LaAuAs (space group P63/mmc) by r²SCAN+SOC -> density of states within about 0.4 eV of the Fermi level 0.599 states/eV per atom
hexagonal Pd₃Au₃Ga₂(101̄0) (space group P6̄2m, #189), 18.3-Å-thick slab by r2SCAN -> surface energy 1.21 J/m²